crystal & case & theory & remark & result \\
\hline
clean Ru(0001) surface & reaction Ru(tmm)(CO)3 → Ru(tmm)(CO)2* + CO* (Ru(tmm)(CO)3 = tricarbonyl(trimethylenemethane)ruthenium) at a full inhibitor layer of octylphosphonic acid (bound by OctPO3H2 → PC8H18O3* + ½ H2; 5.7 per nm²), A = 1.57 nm², P = 10 Pa & transition-state theory on optB88-vdW//r²SCAN+rVV10 & not checked against measurements; a surface atom is drawn up, over an unknown barrier; an inhibitor lifts off the surface, over an unknown barrier; from a constrained structure, not a true saddle; includes a rearrangement of the surface; other bonds change too; the final products' energy is unknown; the top may be a constrained point on the way into the layer; with estimated vibrations & log10 of the net turnover frequency in s⁻¹ at 150 °C, neglecting competing reactions -83.6; log10 of the net turnover frequency in s⁻¹ at 250 °C, neglecting competing reactions -67.9; log10 of the net turnover frequency in s⁻¹ at 350 °C, neglecting competing reactions -57.2 \\
pristine TiN(100) & reaction [C4H4N]* + Mo(CO)6 → [C4H4N]Mo(CO)5* + CO at a full inhibitor layer of pyrrole (bound by pyrrole → C4H4N* + ½ H2; 3.9 per nm²), A = 1.78 nm², P = 10 Pa & transition-state theory on optB88-vdW//r²SCAN+rVV10 & not checked against measurements; an unconfirmed saddle; other bonds change too; with estimated vibrations & log10 of the reverse rate constant in s⁻¹ at 250 °C 9.1 \\
amorphous HfO$_2$ with no terminating surface groups & reaction MoF6 → MoF5* + F*, A = 1.19 nm², P = 10 Pa & transition-state theory on HSE06-D3(BJ)//r²SCAN+rVV10 & r2SCAN+rVV10 missed its lab check on sticking probabilities; a higher saddle may lie on the way; a lower, reacted state exists; an upper limit; no saddle was found; one patch of a glass that a learned potential made & log10 of the reaction probability at 250 °C 0.0 \\
clean Cu(111) surface & bis(2,4-dimethylpentadienyl)ruthenium adsorbed on a full inhibitor layer of aniline (bound by aniline → C6H6N* + ½ H2; 5.4 per nm²), in-plane cell area 1.48 nm² & optB88-vdW//r²SCAN+rVV10 & not checked against measurements & molecular ΔE$_{ads}$ (negative for binding) -0.67 eV \\
clean W(110) surface & full inhibitor layer of aniline (bound by aniline → C6H6N* + ½ H2), grafting density 2.7 molecules/nm², 1.48 nm² simulation cell & r²SCAN+rVV10 & this method missed its lab check on layers' densities and losses & layer-averaged reaction energy per molecule -2.66 eV \\
methyl-terminated amorphous SiO$_2$ with residual OH (2.8 Si-CH$_3$ and 1.4 OH per nm²), a model of SiOCH & reaction OH* + Si(nBu)(OH)3 → C4H11O3Si* + H2O (Si(nBu)(OH)3 = butyltrihydroxysilane), A = 1.45 nm², P = 10 Pa & transition-state theory on ωB97M-V//r²SCAN+rVV10 & r2SCAN+rVV10 missed its lab check on sticking probabilities; one patch of a glass that a learned potential made; the slab may have a lower form & common logarithm of the forward reaction rate coefficient (per second, from the adsorbed state) at 250 °C -2.3 \\